First-principles data

Q: What does r²SCAN+rVV10 give for a (100) slab in vacuum with 8 cation layers cleaved from bulk rock-salt MgO (space group Fm-3m) (2×2 slab, 2 NH replacing as many O per surface per 35 Å² cell) (remark: not checked against measurements)?
A: The mean bond length in cation plane 1 from each surface, averaged over both sides is 2.099 Å, the mean bond length in cation plane 2 from each surface, averaged over both sides is 2.101 Å, the mean bond length in cation plane 3 from each surface, averaged over both sides is 2.093 Å and the mean bond length in cation plane 4 from each surface, averaged over both sides is 2.093 Å.

Q: What does rev-vdW-DF2 give for the reaction HCl* → Cl* + H* on Si-terminated C54-TiSi2(111) precovered with 8.8 Si per nm² (1.36 nm² cell)?
A: The Cl–H distance in the transition state, breaking bond is 1.69 Å, the absolute value of the transition-state imaginary frequency, frozen slab is 669 cm^-1, the net Bader charge of the adsorbate at the transition state is -0.51 e and the ZPVE correction to the forward barrier height is -0.09 eV.

Q: What does a mean-field microkinetic model on rev-vdW-DF2 (worse than guessing on published processes) give for thermal NiSi2 ALD on Si-terminated NiSi2(111) with the β-diketonate precursor Ni(acac)2 pulsed before the co-reactant SiH4 (doses: 10 Pa for 2 s then 100 Pa for 10 s, with 5 s purges, acac: acetylacetonate) (remark: this model missed its lab check; the model has no sink for the precursor's carbon, so any that stays limits growth; saturation is unsure, as dense layers rebuild the surface; no growth of NiSi2, with solid SiO2 favoured; that may be false, as this functional puts deposition too far uphill)?
A: The net number of Ni atoms deposited per unit area per cycle at 400 °C is 0.00 atoms/nm² and the net number of Si atoms deposited per unit area per cycle at 400 °C is 0.00 atoms/nm².

Q: What does r²SCAN give for an O atom (bonded to 2 In and 1 Ga; 2.65 Å from the defect) at interstitial H (charge +1; as a hydroxyl; nearest metals In at 2.5 Å, In at 2.6 Å, Zn at 2.8 Å, In at 3.1 Å and Ga at 3.3 Å) in amorphous InGaZnO_x (In/Ga/Zn molar ratio 10/1/1) (remark: not checked against measurements; a learned potential made the glass; without the cell's charged background, about 0.2 eV higher per unit of positive charge; with the core hole its sign may differ)?
A: The initial-state chemical shift of the O 1s binding energy from its mean in the defect-free film is 0.30 eV and the O 1s BE shift (initial state only, same atom, defective minus pristine) is 0.06 eV.

Q: What does PBE0-D3(BJ)//ωB97X-D3(BJ) give for the gas-phase dissociation BF3(SMe2) → BF2(SMe2) + F (remark: not checked against measurements)?
A: The 0 K bond dissociation energy is 6.96 eV.

Task: estimate the harmonic transition-state theory on RPBE//rev-vdW-DF2 result for the reaction CH3C(C)CCCH3* → 2 CH3CC* on Ru(10-11).
Answer: log10 of the rate constant of the forward reaction in s⁻¹ at 200 °C 5.0, log10 of the rate constant of the forward reaction in s⁻¹ at 300 °C 6.5, log10 of the rate constant of the forward reaction in s⁻¹ at 400 °C 7.6 and base-10 logarithm of the per-site reverse rate constant in s⁻¹ at 300 °C and unit coverages 1.2

Task: estimate the HSE06 on r²SCAN geometries result for an O atom (bonded to 2 In and 2 Zn; 3.54 Å from the defect) at an O vacancy (charge +2; the missing O was bonded to 3 In and 2 Zn; nearest metals In at 2.0 Å, In at 2.4 Å, Zn at 2.5 Å, Zn at 2.7 Å and In at 2.7 Å) in amorphous oxide of In and Zn in the atomic ratio 1:1 (remark: such values missed their lab check; a learned potential made the glass).
Answer: ¹⁷O quadrupolar coupling constant C_Q -2.22 MHz

Task: estimate the r²SCAN+rVV10 result for an O atom (in C2H4O; bonded to C, and to Si of the surface) of reacted MeCHO (inserted into a surface Si-Si bond) on Si(100)-(2×1) with one OH and one H coadsorbed on each dimer in a non-alternating arrangement along the row (coverage 0.85 × 10¹⁴ cm⁻²) (remark: other products may be lower).
Answer: O–C bond length 1.43 Å, d(O–Si_surf) 1.64 Å and height h above the top non-H atom of the adsorbate-free slab -0.4 Å

Q: What does HSE06 on r²SCAN geometries give for an In atom (bonded to 7 O; 3.22 Å from the defect) at interstitial H (charge -1; as H on metal; nearest metals In at 1.9 Å, In at 2.3 Å, In at 2.7 Å, In at 3.2 Å and Ga at 3.4 Å) in amorphous oxide of In and Ga in the atomic ratio 1:1 (remark: such values missed their lab check, which had only other elements; a learned potential made the glass; usually not the lowest form at this charge)?
A: The C_Q(¹¹⁵In) is -199 MHz.

Task: estimate the ωB97M-V//ωB97X-D3(BJ) result for gaseous Ta(SH)4⁻ (anion of: tetrakis(sulfanyl)tantalum) (remark: a ground state's spin is unsure; spin-contaminated).
Answer: spin degeneracy of the electronic ground state 1

Task: estimate the r²SCAN+rVV10 result for AlCl3 on GaN(10-10) with every top Ga capped by one NH2 and every top N capped by one H (adsorbed as the whole molecule, 1.01 per square nanometre).
Answer: adsorption-induced deformation energy of the surface 1.37 eV, distortion energy of the adsorbate, E_dist,ads 2.09 eV, adsorbate-surface interaction energy relative to the deformed fragments -6.29 eV, E_ads,nl (nonlocal dispersion part of the adsorption energy) -0.43 eV, adsorption ΔZPE 0.04 eV and highest harmonic wavenumber of the adsorbate 668 cm^-1

Task: estimate the LAK on r²SCAN geometries result for a Zn atom (bonded to 4 O; 3.64 Å from the defect) at interstitial H (charge -1; as H on metal; nearest metals Ga at 1.7 Å, Zn at 1.7 Å, Zn at 3.4 Å, In at 3.6 Å and Zn at 3.6 Å) in low-density amorphous InGaZnO4 (4.75 g/cm³) (remark: such values missed their lab check; a learned potential made the glass; usually not the lowest form at this charge).
Answer: zinc-67 quadrupolar coupling C_Q -8.3 MHz

Q: What does r²SCAN with semicore states give for a Ga atom (bonded to 4 O at 1.81 to 1.90 Å) in amorphous InGaZnO_x (In/Ga/Zn molar ratio 4/1/1) (undefected host, quenched structure no. 3) (remark: such values missed their lab check; a learned potential made the glass)?
A: The ⁷¹Ga quadrupole coupling constant (C_Q) is -17.1 MHz.

Q: What does r²SCAN+rVV10 give for initially clean m-HfO2(001) with 17.1 HF/nm² adsorbed (rearranged structure) (A = 1.05 nm² per surface cell) (remark: a rebuilt layer, which a real surface needn't reach; from a provisional projection)?
A: The average Hf-O back-bond ICOHP before surface modification (bonds that stay intact, surface Hf that receives 3 added F) is -4.44 eV and the mean ICOHP of the intact Hf–O back bonds after modification, for surface Hf bonded to 3 added F is -4.52 eV.

Q: What does RPBE//rev-vdW-DF2 give for the reaction MoH2Cp2* → MoH2(cyclo[CCHCHCHCH])(Cp)* + H* on Mo(110) precovered with 1.1 (Cp) per nm² (lateral cell area: 1.75 nm²) (remark: the clean surface's value is doubtful)?
A: The coverage-induced shift of the transition-state energy from its clean-surface value, both relative to the gas phase is 0.46 eV.

Task: estimate the r²SCAN+rVV10 result for the reaction Ti(NMe2)4 → Ti(NMe2)3* + NMe2* (Ti(NMe2)4 = tetrakis(dimethylamido)titanium) on amorphous TiO2 with 4.1 OH per nm² (1.46 nm² cell) (remark: this method missed its lab check on barriers; a higher saddle may lie on the way; one patch of a glass that a learned potential made).
Answer: barrier height measured from the adsorbed state 0.21 eV and ETS relative to the separated reactants -1.75 eV